Calculated properties

When the reaction CHC* → CH* + C* on Si-terminated TaSi2(10-12) is calculated with rev-vdW-DF2, the r‡(C–C), breaking bond is 1.98 Å, the ν‡ (magnitude of the imaginary frequency, fixed slab) is 360 cm-1, the net atomic Bader charges summed over the adsorbate in the transition state is -2.76 e and the ZPVE correction to the forward barrier height is -0.09 eV.
When Mo(ads) on tetragonal MoSi2(112) with Si termination and 14.5 O(ads) per nm² already present (1.24 nm² cell) is calculated with rev-vdW-DF2 (remark: this method missed its lab check on clean surfaces; the surface itself rearranges; the layer rearranges into a higher form than its reference, and a lower one may exist; the layer has a lower arrangement that the search missed; may include a further rebuilding of the surface), the E_f vs. bulk Mo is 0.60 eV and the E_ads − E_ads(clean surface), positive if weaker is -0.10 eV.
When the dissociation of adsorbed CpH into adsorbed Cp and H on Ir(111) is calculated with rev-vdW-DF2 (remark: not checked against measurements), the reaction energy E_rxn, non-interacting separate adsorbates is -0.36 eV.
We ran transition-state theory on r2SCAN+rVV10 (no better than guessing on published processes) on the initial uptake of (1-ethyl-1,4-cyclohexadiene)(ethylbenzene)ruthenium after the inhibitor trimethoxy(propyl)silane (100 Pa; a layer with a one-molecule gap in each cell wherever it stays) on bare TiN(100) versus amorphous Si3N4 with 4.3 NH2 and 4.3 NH per nm² (precursor at 10 Pa) (remark: this method missed its lab check on sticking probabilities; first steps on ideal surfaces, not a film's selectivity; one patch of a glass that a learned potential made; the limits are for a further step that takes 1 s or no time; the slab has a lower form; this approach missed its lab check on selectivity) and found that its lower limit of lg(r_TiN(100)/r_Si3N4) at 150 °C is 10.5 and its upper bound of the log10 uptake-rate ratio of TiN(100) to Si3N4 at 150 °C is 12.7.